* Ga$_{2}$S$_{4}$Sr in I422, No. 97: r2SCAN+D3(BJ)-ATM formation energy -1.42 eV per atom
* Mg$_{2}$O$_{5}$Zn$_{3}$ in I$\bar{4}$m2, No. 119: DFT (PBEsol) formation energy -1.96 eV per atom
* CuNi$_{4}$Zr in F$\bar{4}$3m, No. 216: DFT (LDA) formation energy -0.40 eV per atom
* AgCa$_{2}$IO$_{6}$ in R3, No. 146: DFT (LDA) (remark: doubtful: it includes the strain energy of another functional's geometry) formation energy -1.89 eV per atom